Simulation summary

Task: estimate the HSE result for a 2D sheet of Si2Se (space group Cmcm) (2 ML).
Answer: computed smallest direct gap 0.651 eV